Simulation summary

[HSE06] C substituting for Si close to the interface between SiO2 and 4H-SiC(1-100), 1.3 Å into the amorphous SiO2 from interface 1, at a site bonded to 4 O (remark: one site in one model): total spin moment in charge state +1 = 1 μ_B, length of the shortest bond formed by the C atom, with O, charge state +1 = 1.284 angstrom, IAO partial charge on C (charge state +1) = 0.81 e, largest Hirshfeld-projected spin on any one atom, an O atom, charge state +1 = 0.75 μ_B
[HSE06] N on O's site near the interface of SiO2 on the polar faces of Al0.25Ga0.75N, 1.2 Å into the amorphous SiO2 from interface 2, the N face, (000-1), of Al0.25Ga0.75N against SiO2, at a site bonded to 2 Si (remark: one site in one model): total spin moment in charge state +2 = 1 μ_B, shortest bond length of the N atom, to N, charge state +2 = 1.370 angstrom, IAO partial charge on N (charge state +2) = -0.44 e, largest Hirshfeld-projected spin on any one atom, an N atom, charge state +2 = 0.50 μ_B
[HSE06] O vacancy with 2 N in place of 2 O beside it near the interface of orthorhombic HfO2(100) on amorphous SiO2, 0.3 Å into the orthorhombic HfO2 from interface 1 (remark: one site in one model): total spin moment in charge state -2 = 0.00 μ_B
[HSE06] In on Al's site near the interface of amorphous Al2O3 on amorphous InGa3Zn2O8, 2.3 Å into the amorphous Al2O3 from interface 2, at a site bonded to 4 O (remark: one site in one model): total spin moment in charge state 0 = 0.00 μ_B, length of the shortest bond formed by the In atom, with O, charge state 0 = 2.007 angstrom, IAO partial charge on In (charge state 0) = 1.30 e
[HSE06+D3(BJ)] H at an interstitial site near the interface between the MoS2 monolayer and its amorphous HfO2 overlayer, 0.4 Å into the monolayer MoS2 from interface 2, bonded to 1 O at charge +1, bonded to 1 S at charge -1 (remark: one site in one model): total spin moment in charge state 0 = 1 μ_B, length of the shortest bond formed by the H atom, with S, charge state 0 = 1.379 angstrom, IAO partial charge on H (charge state 0) = 0.08 e, largest Hirshfeld-projected spin on any one atom, an Mo atom, charge state 0 = 0.69 μ_B
[HSE06] As dangling bond (backed by one As, one Ga and one In) with added O near the interface of Al2O3 on As-terminated In0.5Ga0.5As(001), 0.9 Å into the In0.5Ga0.5As from interface 1, the upper As-terminated (001) face of In0.5Ga0.5As against Al2O3 (remark: one site in one model; the passivant doesn't stay bonded at the defect; the defect moves or rebonds away from this site): total spin moment in charge state -2 = 1 μ_B, length of the shortest bond formed by the O atom, with Al, charge state -2 = 1.776 angstrom, IAO partial charge on O (charge state -2) = -0.91 e, largest Hirshfeld-projected spin on any one atom, an As atom, charge state -2 = 0.57 μ_B
[r2SCAN] an extra Ge atom in silicon-rich hydrogenated amorphous silicon nitride (SiN:H) with 13% H, charge 0, mean over cells (remark: the glass is a bond-switching model): N↑ − N↓ in the initial state of migration = 0.0 μ_B, minimum Ge–neighbour separation at the beginning of the migration path = 1.73 angstrom, host strain energy at the start of the migration path = 3.81 eV
[HSE06] Te on Si's site near the interface of pseudomorphic Si0.75Ge0.25 on Si(001), 2.0 Å into the Si from interface 1, at a site bonded to 4 Si (remark: one site in one model): total spin moment in charge state +1 = 1 μ_B, length of the shortest bond formed by the Te atom, with Si, charge state +1 = 2.635 angstrom, IAO partial charge on Te (charge state +1) = 0.30 e, largest Hirshfeld-projected spin on any one atom, an Si atom, charge state +1 = 0.10 μ_B
[HSE06] V_O near the SiO2/GaN(1-100) interface, 3.9 Å into the amorphous SiO2 from interface 1, at a site bonded to 2 Si (remark: one site in one model): total spin moment in charge state +1 = 1 μ_B, R_min(Si-Si) across the vacancy (charge +1) = 2.70 angstrom, largest Hirshfeld-projected spin on any one atom, an Si atom, charge state +1 = 0.30 μ_B
[HSE06] H_i point defect near the interface of a-La2O3 on a-SiO2, 1.6 Å into the amorphous La2O3 from interface 1, bonded to 1 La + 1 O at charge +1, bonded to 3 La at charge -1 (remark: one site in one model; its depth differs with its charge): total spin moment in charge state +1 = 0.00 μ_B, length of the shortest bond formed by the H atom, with O, charge state +1 = 0.977 angstrom, IAO partial charge on H (charge state +1) = 0.35 e
[HSE06] O at an interstitial site near the interface between (001)-oriented bixbyite In2O3 and an amorphous Al2O3 overlayer, 0.0 Å into the amorphous Al2O3 from interface 2, bonded to 2 Al + 1 O at charge +2, bonded to 4 In at charge -2 (remark: one site in one model): total spin moment in charge state +1 = 1 μ_B, shortest bond length of the O atom, to O, charge state +1 = 1.473 angstrom, IAO partial charge on O (charge state +1) = -0.44 e, largest Hirshfeld-projected spin on any one atom, an O atom, charge state +1 = 0.69 μ_B
[HSE06] an O vacancy with added N near the interface of amorphous HfO2 on amorphous In3GaZn2O8, 0.5 Å into the amorphous In3GaZn2O8 from interface 2 (remark: one site in one model): total spin moment in charge state +4 = 1 μ_B, length of the shortest bond formed by the N atom, with O, charge state +4 = 1.320 angstrom, IAO partial charge on N (charge state +4) = -0.02 e, largest Hirshfeld-projected spin on any one atom, an N atom, charge state +4 = 0.57 μ_B